Computed values

Formula, Symmetry, Case, Functional, Remark, Result
orthorhombic BaSi₂, "Pnma, No. 62", "(010) biaxial strain, ε = -1.6%", DFT (PBEsol), -, lowest zone-center optical phonon frequency (negative if imaginary) 53.30 cm^-1
MgInAlSeS₃, "P1, No. 1", -, DFT (PBEsol), -, polycrystalline shear wave velocity 2.247 km s⁻¹; Debye temperature from elastic constants 257.6 K
WV₂, "I4₁/amd, No. 141", -, DFT (r2SCAN), -, lattice parameter along the a axis 4.922 Å; cell length c 6.963 Å; calculated density 11.25 g/cc; mean nearest-neighbour (NN) spacing 2.603 Å; average distance between W and its 16 nearest neighbours 2.918 Å
AgSn2, Fm-3m, +0.8% biaxial strain in the (111) plane, HSEsol, -, V/N 24.7 Å^3/atom
W₃SSe₅, "P3m1, No. 156", using the Zr₃SSe₅ cell parameters, hybrid DFT (HSE06), -, calculated bandgap energy 0.00 eV
BaAu₂BAs, "I4mm, No. 107", using the BaIr₂BAs cell parameters, hybrid DFT (HSE06), -, calculated bandgap energy 0.00 eV
Ca2ZrFeO6, Fm-3m, -, DFT (PBEsol), doubtful, lowest zone-center optical phonon frequency (negative if imaginary) -194.0 cm^-1
Sc₃TiGa₂Co₆, "Immm, No. 71", -, PET-OMat-S (machine-learned potential), -, "Voigt–Reuss–Hill shear modulus 63.45 GPa; modulus of elasticity (Hill average) 165.3 GPa; ω_max(Γ) of the simulation cell 322.3 cm^-1; ScTiCo₂–ScGaCo₂ mixing energy (Fm3̄m endmembers as reference) -5.754 meV atom⁻¹; polycrystalline Poisson's ratio ν (Hill average) 0.302; speed of sound (longitudinal, polycrystalline) 5.706 km s⁻¹"
Y₂B₂O₄SeS, "Cm, No. 8", -, AM05, -, V/N 18.8 Å^3/atom
Hf₄C₃N, "Pm3̄m, No. 221", -, SevenNet-l3i5 (machine-learned potential), -, V/N 12.3 Å^3/atom
Ta₆O, "C2/m, No. 12", "(001) biaxial strain, ε = +2.4%", DFT (PBEsol), -, DOS within ~0.2 eV of EF 0.507 states/eV per atom; energy relative to the unstrained structure 18.21 meV atom⁻¹; average in-plane stress (tensile positive) 7.500 GPa
MoSi2-type Au2Al, I4/mmm, -1% biaxial strain in the (001) plane, DFT (r2SCAN), -, V/N 16.3 Å^3/atom
KAgH₃, "I4/mmm, No. 139", -, MN15-L, -, calculated bandgap energy 1.07 eV
ordered HgS₀.₂₅Se₀.₇₅, "Cm, No. 8", -, DFT (r2SCAN), -, formation energy per atom -0.24 eV/atom
LiAg3O2, Amm2, -, DFT (PBEsol), doubtful: the cell and its end members may not have kept one structure, Li₂O–Ag₂O mixing energy (P42/mnm endmembers as reference) -37.06 meV atom⁻¹
Ca₂LaTaO₆, "C2/m, No. 12", -, DFT (PBEsol), -, effective mass of electrons 0.77 m₀